Calculated properties

## aqueous-phase reaction of HF2⁻ with the hydrogen-terminated Si10 cage that cleaves the SiF-Si bond at a corner representing the (111) surface, with 3 extra explicit water molecules and 1 M etchant, via an associative route
ωB97M-V/C-PCM//B3LYP-D4 results
remark: this method missed its lab check
effective activation Gibbs energy at 25 °C (maximum rise above the lowest preceding minimum, reactants included): 88.6 kJ mol⁻¹
common logarithm of the transition-state theory (TST) rate per bond per second in 1 molar etchant at 25 °C: -2.7

## amorphous In-Ga-Zn oxide (In:Ga:Zn = 4:2:3), In atom (neighbours O at 2.11, 2.13, 2.14, 2.15 and 2.16 Å; nearest metal Zn at 3.03 Å; 3.25 Å from the defect) at an O vacancy (charge +1; the missing O was bonded to 1 In, 1 Ga and 1 Zn; nearest metals Ga at 1.7 Å, In at 2.0 Å, Zn at 2.3 Å, In at 3.2 Å and Zn at 3.4 Å)
LAK on r²SCAN geometries results
remark: a learned potential made the glass; this form is never the stable one in HSE06
s-orbital spin population in the atom's PAW sphere: -0.001 electrons
p-projected spin density integrated over the atomic PAW sphere: -0.002 electrons
local d spin magnetization in the PAW sphere: 0.000 electrons